First-principles data

We ran rev-vdW-DF2 on the reaction Ru(tmm)(CO)3* → Ru(CH2C(CH)CH2)(CO)3* + H* on Ru(0001) precovered with 7.5 CO per nm² (1.59 nm² cell, tmm: trimethylenemethane) and found that its C-H bond length in the transition state (breaking bond) is 1.64 angstrom, its magnitude of the TS imaginary frequency with the slab atoms held fixed is 806 cm⁻¹, its q_ads(TS), net Bader charge is -0.72 e and its zero-point energy contribution to the forward activation barrier is -0.14 eV.